{"compound": "ordered ScNbFeSi0.5Ge1.5", "space_group": "Cm, #8", "system": "biaxially strained by -0.75% in the (100) plane", "method": "HSE", "calculated band gap Eg [eV]": 0.00}
{"compound": "Pb2Zn3Te5", "space_group": "R3m", "system": "at 3 GPa", "method": "BEEF-vdW", "calculated band gap Eg [eV]": 0.50}
{"compound": "Na3TaF8", "space_group": "C2/c, #15", "system": "biaxially strained by +1% in the (100) plane", "method": "evGW0@r2SCAN", "calculated band gap Eg [eV]": 10.03}
{"compound": "SeO2", "space_group": "P212121", "system": "at 2 GPa", "method": "HSE06+D3", "calculated band gap Eg [eV]": 4.88}
{"compound": "CTe2", "space_group": "Pbcn, #60", "system": "at 2 GPa", "method": "LDA", "remark": "doubtful: the gap is so narrow that the bands may be crossed or inverted", "calculated band gap Eg [eV]": 0.09}
{"compound": "LiNbO3-type ZnGeO3", "system": "at 4.5 GPa", "method": "HSE", "calculated band gap Eg [eV]": 3.94}
{"compound": "Pd6Cd", "space_group": "R-3, #148", "method": "HSE", "calculated band gap Eg [eV]": 0.00}
{"compound": "FePdSe4", "space_group": "P-1, #2", "method": "HISS", "calculated band gap Eg [eV]": 0.00}
{"compound": "B3N2P", "space_group": "Fmm2, #42", "system": "at 1 GPa", "method": "r2SCAN+D3(BJ)", "calculated band gap Eg [eV]": 0.34}
{"compound": "HfCo2NiSi5", "space_group": "P3m1, #156", "system": "uniaxial ε_[0001] = +1.6%, ε⊥ = 0", "method": "SOGGA", "calculated band gap Eg [eV]": 0.00}
{"compound": "Pb4H6Cl10Si4", "space_group": "P-1", "system": "at 3 GPa", "method": "HSEsol", "calculated band gap Eg [eV]": 2.74}
{"compound": "NbV2Pb6", "space_group": "C222, #21", "method": "optB88-vdW", "calculated band gap Eg [eV]": 0.00}
{"compound": "Rh7Sn3", "space_group": "C2/m, #12", "method": "optB86b-vdW", "calculated band gap Eg [eV]": 0.00}
{"compound": "TaRe2S4Se2", "space_group": "P3m1, #156", "method": "LDA", "calculated band gap Eg [eV]": 0.00}
{"compound": "Ba2MgWO6", "space_group": "P4/mmm, #123", "system": "P4/mmm configuration, 67% heteroatomic pairs", "method": "HSE", "calculated band gap Eg [eV]": 2.54}
{"compound": "TlOCl", "space_group": "Pmmn, #59", "method": "CAM-B3LYP", "calculated band gap Eg [eV]": 4.55}